## InGaP<sub>2</sub>(112) [zincblende (110)] grown on BaSrTi<sub>2</sub>O<sub>6</sub>(100) [perovskite (110)]
r²SCAN+rVV10 results
interfacial work of separation: 1.12 J/m2
smallest cross-interface atomic separation: 1.96 Å
dipole potential step across the interface: 1.54 eV

## Fm-3m ZrO2(110) on Pnma SrV2O6(001), fit 2
r²SCAN+rVV10 with HSE06 band edges results
valence band offset E<sub>v</sub>(film) − E<sub>v</sub>(substrate): 0.724 eV
conduction band offset E<sub>c</sub>(film) − E<sub>c</sub>(substrate): 1.51 eV

## PbBi<sub>2</sub>Nb<sub>2</sub>O<sub>9</sub> in I4/mmm, tetragonal
DFT-r2SCAN results
density: 8.38 g/cm³
energy relative to competing phases: 29 meV per atom
cohesive energy: 5.40 eV atom⁻¹

## Zr<sub>2</sub>N<sub>2</sub>S(0001) grown on InSb(111)A
r²SCAN+rVV10 results
interfacial work of separation: 0.460 J/m2
smallest cross-interface atomic separation: 2.51 Å
dipole potential step across the interface: 0.216 eV

## In<sub>0.0625</sub>Al<sub>0.5</sub>Ga<sub>0.4375</sub>As/AlGaAs (Al fraction 0.125) heterojunction, coherently strained to (001)-oriented AlAs<sub>0.75</sub>P<sub>0.25</sub>
HSE06 + spin-orbit coupling results
conduction band offset E<sub>c</sub>(second layer) − E<sub>c</sub>(first layer): -0.185 eV
valence band offset E<sub>v</sub>(first layer) − E<sub>v</sub>(second layer): -0.188 eV
calculated band gap of the first layer: 1.85 eV
calculated band gap of the second layer: 1.47 eV

## ScAlN<sub>2</sub>(110) [wurtzite (10-10)] grown on AgYTe<sub>2</sub>(100), lattice match 2
r²SCAN+rVV10 results
interfacial work of separation: 0.953 J/m2
smallest cross-interface atomic separation: 2.09 Å
dipole potential step across the interface: -2.30 eV

## GeI<sub>2</sub>/PtTe<sub>2</sub> heterobilayer
r²SCAN+rVV10 with HSE06 band edges results
remark: this method failed a lab check: barrier for holes
valence band offset E<sub>v</sub>(bottom layer) − E<sub>v</sub>(top layer): 1.72 eV

## TiC(100) on SiSe<sub>2</sub>(010)
r²SCAN+rVV10 with HSE06 band edges results
remark: this method failed a lab check: a barrier's change between two metals on one substrate
Schottky barrier Φ<sub>n</sub>: 0.441 eV
Schottky barrier Φ<sub>p</sub>: 2.22 eV

## CaF<sub>2</sub>(111) grown on CeO<sub>2</sub>(111)
r²SCAN+rVV10 results
interfacial work of separation: 1.42 J/m2
smallest cross-interface atomic separation: 2.41 Å
dipole potential step across the interface: -0.0346 eV

## PtTeSe on SnS
r²SCAN+rVV10 results
interlayer binding energy per unit area: 21.9 meV Å⁻²
interlayer separation: 3.14 Å
interlayer dipole step: 0.479 eV

## Fm-3m AgBr(110) on F-43m GaAs(110), fit 2
r²SCAN+rVV10 with HSE06 band edges results
valence band offset E<sub>v</sub>(film) − E<sub>v</sub>(substrate): -1.12 eV
conduction band offset E<sub>c</sub>(film) − E<sub>c</sub>(substrate): -0.478 eV

## 1L MoTe<sub>2</sub>/Cd(0001) interface
r²SCAN+rVV10 results
unrelaxed work of adhesion: 0.468 J/m2
interface distance d: 3.41 Å
contact work function: 3.89 eV
sheet-induced vacuum level shift: 0.166 eV

## F-43m LiZnP(110) on I-42d CaGeN2(001)
r²SCAN+rVV10 results
interfacial work of separation: 1.22 J/m2
smallest cross-interface atomic separation: 1.73 Å
dipole potential step across the interface: 0.622 eV

## P-3m1 TiS2(0001) on P42/mnm TiO2(110)
r²SCAN+rVV10 with HSE06 band edges results
valence band offset E<sub>v</sub>(film) − E<sub>v</sub>(substrate): 2.11 eV
conduction band offset E<sub>c</sub>(film) − E<sub>c</sub>(substrate): -0.648 eV

## YSb(100) grown on NdSb(100)
r²SCAN+rVV10 results
interfacial work of separation: 1.47 J/m2
smallest cross-interface atomic separation: 3.13 Å
work function of the film minus that of the substrate: 0.123 eV

## a-Ti<sub>0.6</sub>Ga<sub>0.4</sub>O<sub>1.8</sub>/GaN heterojunction
dielectric-dependent PBE0 results
remark: a learned potential made the glass
calculated band gap of the dielectric: 5.16 eV

## Pm-3m KTaO3(100) on Fd-3m Si(110), fit 2
r²SCAN+rVV10 with HSE06 band edges results
valence band offset E<sub>v</sub>(film) − E<sub>v</sub>(substrate): -2.87 eV
conduction band offset E<sub>c</sub>(film) − E<sub>c</sub>(substrate): -0.553 eV

## Al(110) grown on Bi<sub>12</sub>SiO<sub>20</sub>(110), lattice match 3
r²SCAN+rVV10 results
remark: this method failed a lab check: work of separation
interfacial work of separation: 1.65 J/m2

## Bi<sub>4</sub>Te<sub>3</sub>(10-14) grown on Bi<sub>2</sub>Te<sub>3</sub>(0001)
r²SCAN+rVV10 results
interfacial work of separation: 0.289 J/m2
smallest cross-interface atomic separation: 3.42 Å
dipole potential step across the interface: -0.235 eV

## CuGaS<sub>2</sub>(110) with a TmOI(001) overlayer
r²SCAN+rVV10 with HSE06 band edges results
remark: 4f levels left out
valence band offset E<sub>v</sub>(film) − E<sub>v</sub>(substrate): -0.622 eV
conduction band offset E<sub>c</sub>(film) − E<sub>c</sub>(substrate): 1.21 eV

## Pbam PbZrO3(011) on Fdd2 Sr3As4(010), fit 2
r²SCAN+rVV10 results
interfacial work of separation: 1.17 J/m2
smallest cross-interface atomic separation: 2.43 Å
dipole potential step across the interface: 0.494 eV

## LaS(100) on ZrOS(100)
r²SCAN+rVV10 with HSE06 band edges results
remark: this method failed a lab check: a barrier's change between two metals on one substrate
Schottky barrier Φ<sub>n</sub>: 0.648 eV
Schottky barrier Φ<sub>p</sub>: 2.83 eV

## Fm-3m Mg2Si(110) on I4/mmm Ba2ZnN2(110)
r²SCAN+rVV10 results
interfacial work of separation: 0.865 J/m2
smallest cross-interface atomic separation: 2.21 Å
dipole potential step across the interface: 1.88 eV

## SnS<sub>2</sub>(0001) grown on Ba<sub>2</sub>Bi<sub>2</sub>O<sub>5</sub>(100)
r²SCAN+rVV10 results
interfacial work of separation: 0.294 J/m2
smallest cross-interface atomic separation: 3.04 Å
dipole potential step across the interface: 0.653 eV

## double perovskite Ba<sub>2</sub>InNbO<sub>6</sub>
G₀W₀@r²SCAN, before the exciton results
one-shot GW bandgap before subtracting the exciton binding energy: 5.47 eV

## Fm-3m YN(100) on P42/mnm MgSb2O6(001)
r²SCAN+rVV10 results
interfacial work of separation: 2.39 J/m2
smallest cross-interface atomic separation: 2.14 Å
dipole potential step across the interface: -3.10 eV

## P-43m Cu3TaS4(110) on F-43m ZnS(110)
r²SCAN+rVV10 results
interfacial work of separation: 0.818 J/m2
smallest cross-interface atomic separation: 2.19 Å
dipole potential step across the interface: -0.296 eV

## cubic SrSi<sub>2</sub>
DFT-r2SCAN results
modulus of rigidity (G): 35 GPa
elastic modulus: 89 GPa

## hexagonal BN(0001) with a RuAl<sub>2</sub>(111) overlayer, lattice match 2
r²SCAN+rVV10 with HSE06 band edges results
valence band offset E<sub>v</sub>(film) − E<sub>v</sub>(substrate): 3.38 eV
conduction band offset E<sub>c</sub>(film) − E<sub>c</sub>(substrate): -1.54 eV

## ScAlN<sub>2</sub>(100) [wurtzite (11-20)] grown on Cu<sub>3</sub>AsS<sub>4</sub>(110)
r²SCAN+rVV10 results
interfacial work of separation: 1.23 J/m2
smallest cross-interface atomic separation: 1.94 Å
dipole potential step across the interface: -0.221 eV

## P21/c MoO2(100) on Cmcm YSi(010), fit 3
r²SCAN+rVV10 results
interfacial work of separation: 2.42 J/m2
smallest cross-interface atomic separation: 1.85 Å
work function of the film minus that of the substrate: 1.96 eV

## Fm-3m LaBi(100) on Pnma BaCl2(100)
r²SCAN+rVV10 results
smallest cross-interface atomic separation: 2.82 Å
dipole potential step across the interface: -0.0252 eV